DFT results

At the r²SCAN level, an Ag interstitial defect in corundum (aluminium oxide) (charge +1) (remark: metastable, as the same atoms form a lower defect) shows an average partial charge from Bader analysis of 6 oxygen atoms 2.2 Å away from the defect center of -1.60 e, an average partial charge from Bader analysis of 2 aluminum atoms 2.3 Å away from the defect center of 2.48 e, an average partial charge from Bader analysis of 4 aluminum atoms 2.8 Å away from the defect center of 2.51 e, an average partial charge from Bader analysis of 2 aluminum atoms 2.9 Å away from the defect center of 2.51 e and a Bader charge of one O atom 3.3 Å from the defect center of -1.67 e. According to r2SCAN on r2SCAN+rVV10 geometries, an O atom (in C9H17N2O3Ti; bonded to 2 O) of the adsorbed product of the step O-Ti(C5H5)(NMe2)2* + O3 → O-Ti(NMe2)2(C5H5O3)* (earlier: TiCp(NMe2)3 binds at O-H and loses NMe2 as HNMe2) on α-cristobalite SiO2(101) surface with 4.9 single silanol groups per nm² (coverage 0.61 per nm²) (remark: the product may have lower forms) has an initial-state Bader charge of O (no core hole) of -0.06 e.